Calculations on CrMoO4 (space group P21/c) with r²SCAN+U yield a net moment of 0.7 μB/atom.

Calculations on Fe₂Ni₃Al (space group Cmcm) with DFT (r2SCAN) yield a net moment of 1.2 μB/atom.

With DFT (r2SCAN), we obtain for TlY₃O₆ (space group R3̄) a net moment of 0.0 μB/atom.

Calculations on Ni₁₆AlSi₇O₃₂ (space group P4̄3m) with r²SCAN+U (remark: the magnetic order is undecided) yield a net moment of 0.3 μB/atom.

Calculations on Na₂Li₈Cu₁₉ (space group P3̄m1) with r²SCAN+rVV10 yield a net moment of 0.0 μB/atom.

With DFT (r2SCAN), we obtain for NaBa6GdZr2Ti6O24 (space group Cm) (remark: the magnetic order is undecided) a net moment of 0.2 μB/atom.

With DFT (r2SCAN), we obtain for MgZr₃C₂N₂ (space group P4/mmm) a net moment of 0.0 μB/atom.

Calculations on Ru2AlSi (space group Fm-3m) with DFT (r2SCAN) yield a net moment of 0.0 μB/atom.